Calculated properties

According to r2SCAN on HSE06 geometries, In on Si's site next to interstitial Fe in diamond cubic Si [Fd-3m] (charge +1, spin 2, about Cs symmetry, nucleus: Fe with 9 Si at 2.41 to 2.85 Å and 1 In at 2.77 Å, part of the defect and with the most spin) (remark: transition-metal guests' couplings missed their lab check; the orbital term is left out, and may be large) has an isotropic ⁵⁷Fe hyperfine coupling a of -6.93 MHz and an axial ⁵⁷Fe hyperfine coupling b (A∥ = a + 2b) of 0.63 MHz.
At the DD-PBE0 on HSE06 geometries level, Fe on Ti's site in rutile TiO2 [P42/mnm] (charge -2, spin 2, about D2h symmetry, nucleus: Fe with 6 O at 2.04 to 2.10 Å, part of the defect and with the most spin) (remark: transition-metal guests' couplings missed their lab check; the orbital term is left out, and may be large) shows an isotropic ⁵⁷Fe hyperfine coupling a of -20.9 MHz and an axial ⁵⁷Fe hyperfine coupling b (A∥ = a + 2b) of 4.92 MHz.
At the HSE06 hybrid DFT level, a Fe interstitial defect in alpha-quartz SiO2 (charge +2, spin 2, about C1 symmetry, nucleus: Fe with 5 O at 2.00 to 2.31 Å, part of the defect and with the most spin) (remark: transition-metal guests' couplings missed their lab check; the orbital term is left out, and may be large) shows an isotropic ⁵⁷Fe hyperfine coupling a of -16.7 MHz and an axial ⁵⁷Fe hyperfine coupling b (A∥ = a + 2b) of 5.75 MHz.
At the PBEsol on HSE06 geometries level, a Fe interstitial defect in sapphire (Al2O3) (charge +1, spin 3/2, about Ci symmetry, nucleus: Fe with 6 O at 2.06 to 2.08 Å and 2 Al at 2.19 Å, part of the defect and with the most spin) (remark: transition-metal guests' couplings missed their lab check; the orbital term is left out, and may be large) shows an isotropic ⁵⁷Fe hyperfine coupling a of -19.3 MHz and an axial ⁵⁷Fe hyperfine coupling b (A∥ = a + 2b) of -5.62 MHz.